Calculations on AlNi4Pd3 [Fmmm] with HSE06 hybrid DFT (remark: doubtful) yield a density of states within about 0.4 eV of the Fermi level of 0.360 states/eV per atom.